perovskite SrTiO3 with 1 Ti replaced by Hf in a supercell of 4 formula units, stress-free, space group P1 | r²SCAN+rVV10 (remark: not checked against measurements; its symmetry isn't settled) | maximum displacement of oxygen atoms from their ideal sites 0.38 Å
bare Cu(111), C atom (bonded to 2 H, C and Al; one of 2 alike) of intact adsorbed AlEt3, coverage 1.14 per nm² | r²SCAN+rVV10 | d_C-H 1.10 Å | d(C–C) 1.53 Å | d_C-Al 2.00 Å | height h above the top non-H atom of the adsorbate-free slab 3.0 Å
a-HfO2 with an OH site density of 6.7 sites/nm², reaction Hf(NMe2)4 → HfC8H24N4(H)* (in which the surface's O-H bond parts, with what it took from the surface in brackets; Hf(NMe2)4 = tetrakis(dimethylamido)hafnium) at a full inhibitor layer of trimethoxy(phenyl)silane (bound by SiPh(OMe)3 + H* → SiC8H11O2* + CH4O; 2.5 per nm²), less one molecule per cell,, 1.19 nm² cell, gas at 10 Pa | transition-state theory on rev-vdW-DF2//r²SCAN+rVV10 (remark: not checked against measurements; one patch of a glass that a learned potential made; the reference layer relaxed to a lower form; with estimated vibrations) | log10 of the surface reaction rate constant relative to the adsorbed state, k in s⁻¹, T = 250 °C 5.0
gas-phase dissociative electron attachment e⁻ + SiF3(OSiMe3) → SiF3 + OSiMe3⁻ | r²SCAN-D4//ωB97X-D3(BJ) (remark: not checked against measurements) | thermodynamic threshold energy at 0 K 3.19 eV
nitrogen-on-oxygen substitutional defect in amorphous indium-gallium-zinc oxide (In:Ga:Zn molar ratio of 1:4:1), at an O site originally bonded to Ga at 1.82 Å, Ga at 1.83 Å, Zn at 2.02 Å | DFT (r2SCAN) (remark: a learned potential made the glass; not checked against measurements, and a related check on crystals missed; a single hole may be bound too weakly; one site in one model; includes a lasting rearrangement of the glass; in a larger cell the conduction band may take its electrons) | correlation energy U including structural relaxation 1.01 eV
reaction Rh(C2H4)2(Cp)* → Rh(C2H4)(Cp)* + C2H4* on Si-terminated MnP-type RhSi(011) (axes b < a < c) | harmonic transition-state theory on RPBE//rev-vdW-DF2 | log10(k_rev/s⁻¹) at 300 °C, per site at unit coverages -2.6 | reactive sticking coefficient at 300 °C (log10) -11.9
the gas-phase oxidative addition Ru(CO)4 + CH4 → RuH(CH3)(CO)4 | PW6B95-D3(BJ)//ωB97X-D3(BJ) (remark: the same calculation in ωB97M-V missed its lab check on activation energies) | ΔH‡ (298 K, singlet path, vs. separated reactants) 72.5 kJ/mol
bare Mo(110) surface, reaction [C4H7O]* + MoOCl4 → Cl* + [C4H7O]MoOCl3* at a full inhibitor layer of butanal (bound by butanal → C4H7O* + ½ H2; 5.9 per nm²), 1.54 nm² cell, gas at 10 Pa | transition-state theory on rev-vdW-DF2//r²SCAN+rVV10 (remark: not checked against measurements; each molecule is taken to wait as the bound ion; no saddle was found; the adsorbed precursor is ionized, so this holds only at about one per cell; the product can fall back, so it assumes a further step that takes 1 s; the products lie above the transition state; with estimated vibrations) | base-10 logarithm of the per-site net rate in s⁻¹ at 250 °C, assuming no competing reactions -21.6 | base-10 logarithm of the per-site net rate in s⁻¹ at 400 °C, assuming no competing reactions -18.1 | base-10 logarithm of the per-site net rate in s⁻¹ at 550 °C, assuming no competing reactions -17.3
non-crystalline In–Ga–Zn oxide with [In]:[Ga]:[Zn] = 10:1:1, In atom (bonded to 6 O; 2.71 Å from the defect) at interstitial H (charge +1; as a hydroxyl; nearest metals In at 2.5 Å, In at 2.6 Å, In at 2.7 Å, In at 2.9 Å and In at 3.1 Å) | HSE06 on r²SCAN geometries (remark: such values missed their lab check, which had only other elements; a learned potential made the glass; includes a lasting rearrangement of the glass) | ¹¹⁵In C_Q -339 MHz
threefold-coordinated Si atom with one dangling bond and three N neighbours, near the interface between Si3N4 and the polar faces of Al0.25Ga0.75N, 5.1 Å into the amorphous Si3N4 from interface 2, the N face, (000-1), of Al0.25Ga0.75N against Si3N4, total charge 0, reaction: Si• + HF → Si-F + H | LC-ωPBE (remark: one path at one site in one model; the start was held apart, and is no minimum; a higher saddle may be missing; more than one step, with one saddle converged; the path dips below its start; not checked against measurements) | energy barrier from the initial state to the transition state 0.43 eV
amorphous InGaZnO4 of low density (5.24 g/cm³), Zn atom (bonded to 4 O at 1.89 to 2.17 Å), defect-free, quenched sample 3 | DFT (r2SCAN) (remark: such values missed their lab check; a learned potential made the glass) | ⁶⁷Zn C_Q 29.7 MHz | η (EFG) 0.08
W (space group Im-3m), O trapped at a vacancy, vacancies in equilibrium, under 1 bar of O2, if no compound forms | r²SCAN+rVV10 on rescaled r²SCAN geometries (remark: not checked against measurements) | log₁₀ ceq (dissolved O atoms per host atom, T = 100 °C) -18.9 | log₁₀ ceq (dissolved O atoms per host atom, T = 400 °C) -12.1 | log₁₀ ceq (dissolved O atoms per host atom, T = 800 °C) -8.9
3R-MoS2 (space group R3m), Ga on Mo's site | DD-RSH-CAM (remark: this method missed its lab check on levels) | 0–0 transition energy for electron capture starting from charge state 0 1.07 eV | Franck–Condon shift for electron capture at charge 0 0.06 eV | vertical emission energy for radiative electron capture by the 0 state 1.01 eV | PL band width W(300 K) for electron capture by the 0 state 0.14 eV
amorphous SiO2 with 4.1 OH per nm², bis(ethylcyclopentadienyl)ruthenium adsorbed on a full inhibitor layer of acetylacetone (enol) (bound by Hacac → C5H7O2* + H*; 0.7 per nm²), 1.45 nm² cell | transition-state theory on rev-vdW-DF2//r²SCAN+rVV10 (remark: not checked against measurements; one patch of a glass that a learned potential made; the slab has a lower form; with estimated vibrations) | Arrhenius E_des for intact molecular desorption at 250 °C 0.86 eV | log10 of the first-order rate constant for molecular desorption in s⁻¹ at 150 °C 7.9 | log10 of the first-order rate constant for molecular desorption in s⁻¹ at 250 °C 9.9 | log10 of the first-order rate constant for molecular desorption in s⁻¹ at 350 °C 11.3
Co-decorated (10-11)[1-210] symmetric tilt grain boundary in hcp Ru, substituting for Ru, 2.53 solute atoms per nm² | PBEsol + Landauer transport (remark: the same calculation in r2SCAN missed its lab check on pure metals' clean boundaries; what a magnetic solute adds depends strongly on the functional; the functionals differ on the solute's moment; may not be converged; its magnetic state is unsure) | solute-induced increase in specific grain boundary resistance 0.035 fΩ m² | resistance-area product 0.319 fΩ m² | mean reflection coefficient for electrons 34.0 % | areal Landauer conductance 1.067 ×10¹⁵ S/m²
gas-phase reaction Zr(OtBu)4 + HF → ZrF(OtBu)3 + tBuOH | transition-state theory on ωB97M(2)//PBE0-D3(BJ) (remark: not checked against measurements; the saddle lies below the separated products; the reactants first form a complex; the barrier from the reactants' complex may be much higher) | log10 k_eff (s⁻¹) per molecule at 100 Pa co-reactant pressure and 200 °C 5.3 | log10 k_eff (s⁻¹) per molecule at 100 Pa co-reactant pressure and 300 °C 4.5 | log10 k_eff (s⁻¹) per molecule at 100 Pa co-reactant pressure and 400 °C 3.9